Cd2ZnSSe2 (Cmc21), -2.4% uniaxial strain along [100]; r2SCAN; hole mass (harmonic mean over directions) 0.324 m_e; energy relative to the unstrained cell 2.850 meV/atom; uniaxial stress, positive in tension -1.414 GPa
CsKOsO4 (I-4), on the lattice of CsRbOsO4; vdW-DF3-opt1; calculated smallest direct gap 1.566 eV